free-standing (011) slab of nonpolar orthorhombic (Pbcn) Hf0.5Zr0.5O2 with 3 cation layers, indices based on a 4.9 × 5.7 × 5.2 Å unit cell, layered Hf/Zr ordering, bare surfaces | HSE06 on r2SCAN+rVV10 geometries (remark: not checked against measurements; it may have no barrier to the lower form; only metastable) | surface energy (mean of both faces) 1.73 J/m2 | energy relative to the bulk monoclinic (P21/c) phase 1457.0 meV per cation | magnitude of the difference between its faces' vacuum levels 0.45 eV
amorphous InGaZnO4 of low density (4.75 g/cm³), 24 Zn atoms, defect-free, quenched sample 8 | r2SCAN with semicore states (remark: such values missed their lab check; a learned potential made the glass) | mean size of the quadrupole coupling C_Q of ⁶⁷Zn (over all) 33.5 MHz | mean size of the quadrupole coupling C_Q of ⁶⁷Zn (over the 5 bonded to 3 O) 52.2 MHz | mean size of the quadrupole coupling C_Q of ⁶⁷Zn (over the 17 bonded to 4 O) 28.6 MHz
a-InZnO (In:Zn = 1:1), In atom (bonded to 5 O at 2.01 to 2.35 Å), melt-quench model no. 2, without defects | LAK on r2SCAN geometries (remark: such values missed their lab check, which had only other elements; a learned potential made the glass; the sign means little, as η is near 1) | quadrupole coupling C_Q of ¹¹⁵In 231 MHz
the gas-phase dissociative electron attachment e⁻ + P(OMe)3 → P(OMe)2 + OCH3⁻ | B2GP-PLYP-D3(BJ)//ωB97X-D3(BJ) (remark: not checked against measurements) | thermochemical threshold energy at 0 K 2.40 eV
clean (110) surface of molybdenum, Si atom (in C3H9Si; bonded to 3 C, and to 3 Mo of the surface) of the adsorbed product of the step SiMe3(NMe2) → SiMe3* + NMe2*, θ = 0.89 nm⁻² | PBEsol ΔSCF on r2SCAN+rVV10 geometries (remark: its lab check passed, but had no case like this; the product may have lower forms) | core-level Si 2p3/2 binding energy (from the Fermi level, calibrated to one measured line) 99.92 eV
borosilicate glass with four B to 15 Si (modelled as Si30B8O72), reaction Si-O + HF → Si-F + H-O of one molecule with one Si-O bond, at one 1.63 Å bond picked as typical, with the attacked Si bonded to 4 O, and the leaving O to 2 Si at an angle of 126° to the bond | r2SCAN+rVV10 (remark: this method missed its lab check on reaction energies; the glass is a bond-switching model) | reaction energy (from the free gas and the empty glass, negative if favourable) 0.21 eV
bare m-HfO2(-111) surface, reaction Hf* + Hdmae(g) → Hf(dmae)* + H* (on O) (dmae = 2-dimethylaminoethoxide) at a top Hf atom (originally bonded to 6 O), simulation cell with a 1.31 nm² cross-section parallel to the surface | r2SCAN+rVV10 (remark: not checked against measurements) | reaction energy of the ligand's uptake -2.80 eV
gas-phase dissociation TaF5(NCMe) → TaF5 + MeCN, NCMe: acetonitrile | B2GP-PLYP-D3(BJ)//ωB97X-D3(BJ) (remark: not checked against measurements) | bond dissociation energy at 0 K 1.04 eV
amorphous SiO2 with 4.1 OH/nm², band of the Si-O stretch of OH bonded to Si (mixed with the motion of the slab's own bonds; bend of OH bonded to Si; the lower in wavenumber of 2 such; 3 modes per cell) at the reacting site after the step O-H* + HfCl4 → O-HfCl3* + HCl, cell covering 1.5 square nanometres | PBEsol (remark: not checked against measurements; one small patch, and a learned potential made the glass; the product may have lower forms; rough, from few k-points) | infrared intensity (per cell, summed over both in-plane directions) 680 km/mol
C2H4 adsorbed on Si-terminated ZrSi2(021) (axes c < a < b) | rev-vdW-DF2 (remark: this method missed its lab check on binding energies) | harmonic free energy of adsorption at 10 Pa (200 °C) -0.01 eV | harmonic free energy of adsorption at 10 Pa (300 °C) 0.25 eV | harmonic free energy of adsorption at 10 Pa (400 °C) 0.50 eV
Pd2B (Pnnm), at the r2SCAN equilibrium geometry, lattice constants ordered c < a < b | LAK + Boltzmann transport with a constant mean free path (remark: the same calculation in r2SCAN missed its lab check; so anisotropic that a polycrystal's value can lie far from the mean) | ordinary weak-field Hall coefficient at 295 K (negative if electron-like) (field along a) 2.31 ×10⁻¹⁰ m³/C | ordinary weak-field Hall coefficient at 295 K (negative if electron-like) (field along b) -0.716 ×10⁻¹⁰ m³/C | ordinary weak-field Hall coefficient at 295 K (negative if electron-like) (field along c) 0.910 ×10⁻¹⁰ m³/C | ordinary weak-field Hall coefficient at 295 K (negative if electron-like) (averaged over directions) 0.833 ×10⁻¹⁰ m³/C
[Co(C2O4)(OH)(H2O)3]- (solvent: water), octahedral, quartet, ligand bound by 2 carboxyl O; ligand, in any protonation state: oxalate | B3LYP-D4/C-PCM with no outer waters | O-H bond length of the most positive H 0.971 Å | zero-point energy 289.2 kJ/mol | coordination number of Co 6
atomic Cl adsorbed on bare β-Si3N4(10-10), coverage 0.76 per nm² | r2SCAN+rVV10 (remark: not checked against measurements) | adsorption energy (negative if bound) -4.79 eV | adsorption energy (against half a free Cl2 molecule) -3.48 eV
wurtzite-structure GaN with 16.7% of its cation sites occupied by Yb, stress-free, Ga40Yb8N48 SQS supercell, one configuration, monodomain | r2SCAN+rVV10 (remark: not checked against measurements) | piezoelectric constant e33 1.31 C/m² | piezoelectric constant e31 -0.54 C/m² | piezoelectric constant e15 -0.32 C/m² | piezoelectric constant e31,f of a clamped film -1.06 C/m²
(Mg, Zr)-codoped w-AlN with Mg on 4.17% and Zr on 4.17% of cation sites, stress-free, one Al44Mg2Zr2N48 SQS, most favourable unconstrained ferroelectric reversal path identified in a cell of 48 f.u. | LDA (remark: not checked against measurements) | switching barrier 87.5 meV per formula unit
bare Ru(0001), reaction [C5H6O2]H* + Hf(NMe2)4 → [C5H6O2]Hf(NMe2)3* + HNMe2 (Hf(NMe2)4 = tetrakis(dimethylamido)hafnium) at a full inhibitor layer of acetylacetone (enol) (bound by Hacac → C5H7O2* + ½ H2; 2.5 per nm²), 1.57 nm² cell, gas at 10 Pa | transition-state theory on optB88-vdW//r2SCAN+rVV10 (remark: not checked against measurements; with estimated vibrations) | log10 of the net rate per site in s⁻¹, ignoring competing reactions (150 °C) 0.8 | log10 of the net rate per site in s⁻¹, ignoring competing reactions (250 °C) -0.7 | log10 of the net rate per site in s⁻¹, ignoring competing reactions (350 °C) -1.6
the reaction RuH2(PF3)3* → RuH(PF3)3* + H* on Ru/Si-terminated CsCl-type RuSi(110) | optB88-vdW//rev-vdW-DF2 (remark: this method puts whole depositions too far uphill) | reaction energy (each species adsorbed separately) -0.23 eV
reaction Ir(acac)(CO)2* → Ir(acac)(CO)* + CO* on Si-terminated IrSi(011) (axes b < a < c) precovered with 6.4 Cl per nm², 1.57 nm² cell, acac: acetylacetonate | rev-vdW-DF2 (remark: the surface itself rearranges; the layer rearranges into a higher form than its reference, and a lower one may exist) | Ir-C distance in the transition state (breaking bond) 2.95 Å | magnitude of the transition state's imaginary frequency (rigid slab) 42 cm-1 | net Bader charge on the adsorbate in the transition state -1.13 e | zero-point correction to the forward barrier -0.01 eV
the reaction CNH2* → CNH* + H* on Ir(111) | rev-vdW-DF2 (remark: this method missed its lab check) | activation barrier from the adsorbed reactant 1.38 eV
CHNH2* → CNH2* + H* on the Al-terminated Al3Ta(110) surface | harmonic transition-state theory on RPBE//rev-vdW-DF2 | log10 of the forward rate constant in s⁻¹ (200 °C) 5.9 | log10 of the forward rate constant in s⁻¹ (300 °C) 7.2 | log10 of the forward rate constant in s⁻¹ (400 °C) 8.2 | log10 of the backward rate constant in s⁻¹ (300 °C, per site at unit coverages) 13.1
single interstitial Ir atom in a-Ti47N33O20, relaxed from the largest voids, site-averaged | r2SCAN (remark: not checked against measurements; a learned potential made the glass) | solution energy (against bulk Ir) 1.19 eV
Si, carbon-nitrogen pair (C_{Si}–N_{i}), charge -1, Cs symmetry, local vibrational mode: the 2nd highest of 5 | RPBE at r2SCAN's lattice | harmonic wavenumber (64-site cell, one k-point) 717 cm-1
the reaction Co(cyclo[CCHCHCHCH])(CO)2* → Co(CO)2* + cyclo[CCHCHCHCH]* on Co(0001) | rev-vdW-DF2 | Co-C distance in the transition state (breaking bond) 2.75 Å | magnitude of the transition state's imaginary frequency (rigid slab) 38 cm-1 | net Bader charge on the adsorbate in the transition state -1.53 e | zero-point correction to the forward barrier -0.05 eV
bare W(100) slab, one impact of a neutral 25 eV He atom, normal incidence, impact parameters 1.27 Å to top-layer W and 1.01 Å to W at depth 1.5 Å, slab at 0 K, depth measured from the topmost host atom, positive inward | r2SCAN molecular dynamics (remark: one trajectory, not a mean) | gain in potential energy (at 0.4 fs) 0.04 eV | gain in potential energy (at 2.2 fs) 0.15 eV | gain in potential energy (at 4.1 fs) 0.45 eV | gain in potential energy (at 6 fs) 1.24 eV | gain in potential energy (at 8 fs) 4.29 eV | gain in potential energy (at 10.1 fs) 7.05 eV
clean TiN (100) facet, reaction [C4H9O3P]H* + Ru(EtCp)(dmpd) → [C4H9O3P]Ru(EtCp)* + Hdmpd (Ru(EtCp)(dmpd) = (2,4-dimethylpentadienyl)(ethylcyclopentadienyl)ruthenium) at a full inhibitor layer of butylphosphonic acid (bound by BuPO3H2 → PC4H10O3* + ½ H2; 5.6 per nm²), 1.78 nm² surface unit cell, gas-phase pressure of 10 Pa | transition-state theory on r2SCAN+rVV10 (remark: not checked against measurements; from a constrained structure, not a true saddle; with estimated vibrations) | log10 of the reaction probability per collision (250 °C) -85.2
layered hexagonal AlN doped with 16.7 cat% Y, held flat, on a wurtzite-phase (0001) template at +3% epitaxial strain, single quasirandom Al40Y8N48 supercell | r2SCAN+rVV10 | mean Bader charge of Al 2.51 e | mean Bader charge of Y 1.95 e | mean Bader charge of N -2.42 e
Ge dangling bond (backed by two Ge and one O) with added OH near the interface of SiO2 on Ge(001), distance from interface 1 into the Ge: 0.6 Å | HSE06 (remark: one site in one model; the site was built around H, so may be tight; a lower structure may be missing; not checked against measurements) | binding energy (positive if bound) relative to a free OH radical (charge 0 before and after) 3.89 eV | binding energy (positive if bound) relative to a free OH radical (Fermi level at the VBM of Ge) 3.75 eV | binding energy (positive if bound) relative to a free OH radical (Fermi level at mid-gap of Ge) 3.59 eV | binding energy (positive if bound) relative to a free OH radical (Fermi level at the CBM of Ge) 3.25 eV
oxygen interstitial near the heterointerface of an amorphous Al2O3 film on amorphous InGa3Zn2O8, 1.2 Å into the amorphous Al2O3 from interface 2, bonded to 1 Ga + 1 O + 1 Zn at charge +2, bonded to 2 Al + 1 Zn at charge -2 | TASK (remark: one site in one model; one charge is only metastable; the glass itself may hold the carrier; its depth differs with its charge; the same calculation in HSE06 missed its lab check) | transition level above valence band of amorphous InGa3Zn2O8 (+2/+1) -0.74 eV
O-transfer step from adsorbed CF3C(O)2CHC(O)O to the Cu(111) surface, CF3C(O)2CHC(O)O* → CF3C(O)2CHCO* + O* | r2SCAN+rVV10//rev-vdW-DF2 (remark: not checked against measurements) | reaction energy (each species adsorbed separately) 0.52 eV
Ge, germanium self-interstitial, at the measured lattice, charge +1, spin 1/2, about Cs symmetry, nucleus: Ge with 4 Ge at 2.41 to 2.44 Å, 7.33 Å from the atom with the most spin | DD-PBE0 on HSE06 geometries (remark: this charge is never the stable one; the isotropic part lacks core polarization) | isotropic ⁷³Ge hyperfine coupling a -8.42 MHz | axial ⁷³Ge hyperfine coupling b (A∥ = a + 2b) -1.38 MHz
the aqueous equilibrium [IrCl5(H2O)]²⁻ + Cl⁻ ⇌ [IrCl6]³⁻ + H2O | PBE0-D3(BJ)/SMD//B3LYP-D4 with 12 explicit outer waters (remark: the same calculation in ωB97M-V/SMD missed its lab check; the method's mean absolute error on like measurements is 2.2 log units) | log10 of the binding constant at 25 °C -6.4
dissociation of SiBrCl3* into SiCl3* and Br* on the Si-terminated TiSi(210) surface (lattice parameters b < c < a) | RPBE//rev-vdW-DF2 | energy of the transition state relative to the gas-phase reactant 0.61 eV